Compound; Space group; Case; Functional; Remark; Result
Bi/K co-doped perovskite BaZrO3 (1 Bi_Ba + 1 K_Ba per 8 f.u.); -; most stable configuration found, stress-free, Pm symmetry; r2SCAN+rVV10; not checked against measurements; "share of O in the valence band edge 0.99; share of Zr in the conduction band edge 0.85; share of O in the conduction band edge 0.08; share of Ba in the conduction band edge 0.05"
a-InZnO (In:Zn = 1:2); -; "O atom (bonded to 3 Zn; 2.81 Å from the defect) at an O vacancy with two H 4.1 and 4.2 Å away (charge 0; as two H on metals; the missing O was bonded to 4 In; the metals nearest to the vacant site are In at 2.3 Å, In at 2.6 Å, In at 2.6 Å, In at 2.8 Å and Zn at 3.0 Å)"; LAK on r2SCAN geometries; "such values missed their lab check; a learned potential made the glass"; quadrupole coupling C_Q of ¹⁷O 3.42 MHz
amorphous In-Ga-Zn-O (In:Ga:Zn = 1:3:2); -; "O atom (of a hydroxyl; neighbours Zn at 1.95 Å (which has 5 O), In at 2.10 Å (6 O); H at 0.983 Å; 0.98 Å from the defect) at interstitial H (charge +1; as a hydroxyl; nearest metals Zn at 2.3 Å, In at 2.6 Å, Ga at 2.8 Å, Zn at 2.9 Å and Ga at 2.9 Å)"; HSE06 ΔSCF on r2SCAN geometries; "a learned potential made the glass; includes a lasting rearrangement of the glass; without the cell's charged background, about 0.2 eV higher per unit of positive charge"; core-level O 1s binding-energy shift (relative to its element's mean in the defect-free film) 0.58 eV
homogeneous gas-phase silylation step NbBr5 + SiH2Cl2 → Nb(SiHCl2)Br4 + HBr; -; -; ωB97M-V//ωB97X-D3(BJ); not checked against measurements; activation enthalpy at 298 K (from separated reactants, singlet path) 119.2 kJ/mol
monoclinic hafnium oxide; P2_1/c, no. 14; Va_{O}–Mg_{Hf}, O site in a shell of 3 Hf, mean radius 2.08 Å, charge states +1 and 0 with net moments of 1 μB and 0 μB respectively; r2SCAN + one-dimensional multiphonon theory with HSE06 coupling; "one charge is never the lowest (negative U); the host also self-traps holes; from an extrapolated curve; such values missed their lab check badly, and real capture can be far faster"; direct multiphonon capture cross-section at 300 K (hole capture at charge 0) 8.9e-18 cm²
a-SiO2 surface at a coverage of 4.1 F nm⁻²; -; etch step (*O)3SiF + CHF3(g) → (*O)2SiF2 + *OCHF2 (CHF3 breaking the Si-O back bond), site: Si, initial bonds: F 1.56 Å, O 1.61 Å, O 1.62 Å, O 1.64 Å, bond broken: 1.64 Å, cell area: 1.45 nm²; HSE06-D3(BJ)//r2SCAN+rVV10 with a ωB97M-V cluster correction; "r2SCAN+rVV10 missed its lab check on barriers; a lower path may exist; one patch of a glass that a learned potential made; one site of one small amorphous model; the surface is metastable, as it has a lower form"; "activation barrier (from the adsorbed state) 3.04 eV; transition-state energy (relative to the separated reactants) 2.72 eV; reverse barrier 4.00 eV; overall barrier (largest rise from any state to a later one) 3.04 eV"
boron nitride; F-43m, no. 216; C_{B}, total magnetization (μB): 1 for q = 0, 0 for q = -1; DD-r2SCAN; "one charge is never the lowest (negative U); from an extrapolated curve; such barriers missed their lab check, and real ones can be far lower"; classical capture barrier from the configuration-coordinate curves (hole capture at charge -1) 1.45 eV
diamond cubic Si; Fd-3m; S on Si's site next to Se on Si's site, charge +1, spin 1/2, about C3v symmetry, nucleus: Se with 3 Si at 2.41 Å, part of the defect, 4.19 Å from the atom with the most spin; HSE06; "probably depends on the cell's size; sensitive to the k-mesh; the isotropic part lacks core polarization; in a test radical the isotropic part was over 25% off the all-electron value"; "isotropic ⁷⁷Se hyperfine coupling a 526 MHz; axial ⁷⁷Se hyperfine coupling b (A∥ = a + 2b) 6.04 MHz"
Ga on Ta's site in amorphous Ni50Ta50; -; mean over sites; r2SCAN; "not checked against measurements; a learned potential made the glass; only 2 sites gave a value; sites were chosen for an easy hop of the host's atom"; "binding energy to a neighbouring Ta vacancy (positive if they attract) -0.04 eV; barrier to hop into a neighbouring Ta vacancy 0.31 eV"
the aqueous oxidation of the In-P bond of In(OH)2(H2O)-PH2 (a cluster model of InP) by H2O2; -; 4 further explicit waters, etchant at 1 mol/L, multistep oxidation; ωB97M-V/SMD//B3LYP-D4; "this method missed its lab check; the change with temperature is unreliable; B3LYP-D4 and ωB97M-V disagree, so the saddle may be misplaced; probably too high, as this functional overestimates saddles with a long O-O bond; the metal has fewer neighbors than in many solids, so may react far more easily than its film; the metal may hold too few waters; ωB97M-V's barriers on metals are below measured ones"; "Gibbs energy barrier at 80 °C (largest rise from the reactants or any minimum reached first) 117.2 kJ/mol; log10 of the Eyring rate per bond in s⁻¹ (80 °C, 1 mol/L of etchant) -4.5"
Si vacancy near the interface of coherently strained Si0.5Ge0.5 on a Si(001) substrate; -; at a depth of 2.1 Å in the Si0.5Ge0.5 from interface 1, with 1 Ge + 3 Si as nearest neighbors; TASK; "one site in one model; shallow levels aren't counted"; "stable charge with the Fermi level at the VBM of Si0.5Ge0.5 0.00 e; stable charge with the Fermi level at the CBM of Si0.5Ge0.5 -2 e"
RuAl; Pm-3m; free-standing 1.12 nm thick (111) film, 13 atomic layers, both faces Al-terminated, with 6.5 O atoms/nm² adsorbed in an ordered layer on the top face; r2SCAN; -; density of states at the Fermi level (per atom of the conductor) 0.847 states/(eV atom)
hafnium silicate; I4_1/amd, no. 141; N_{O}–B_{Si}, global-minimum configuration found for each charge state; r2SCAN; "the supercell may bias an open shell's anisotropy; not checked against measurements"; "lowest principal value of the elastic dipole (positive if it expands the crystal) (charge -1, Fermi level at the valence band top) -9.1 eV; middle principal value of the elastic dipole (positive if it expands the crystal) (charge -1, Fermi level at the valence band top) -7.1 eV; highest principal value of the elastic dipole (positive if it expands the crystal) (charge -1, Fermi level at the valence band top) -2.6 eV"
amorphous In-Ga-Zn-O (In:Ga:Zn = 2:1:3); -; In atom (bonded to 6 O at 2.15 to 2.36 Å), undefected host, quenched structure no. 4; r2SCAN; "such values missed their lab check, which had only other elements; a learned potential made the glass"; "quadrupole coupling C_Q of ¹¹⁵In 192 MHz; field-gradient asymmetry η 0.62"
N_O near the Al2O3/GaN(0001) interface; -; 1.1 Å into the amorphous Al2O3 from interface 1, the Ga face, (0001), of GaN against Al2O3, at a site bonded to 2 Al + 1 Ga, Fermi level at the VBM of GaN, against N2 molecules and O2 molecules; r2SCAN; "one site in one model; not checked against measurements"; "formation energy (charge 0) 4.58 eV; formation energy (charge -1) 5.67 eV"
Ir(111)-(2×2)-O (θ = 1/4, fcc sites); -; Si atom (bonded to O and 3 C) of intact adsorbed SiMe3(OH), surface concentration Γ = 0.98 nm⁻²; r2SCAN+rVV10; -; "bond length Si-O 1.71 Å; shortest bond length Si-C 1.85 Å; longest bond length Si-C 1.86 Å; height above the adsorbate-free surface's top heavy atom 2.5 Å"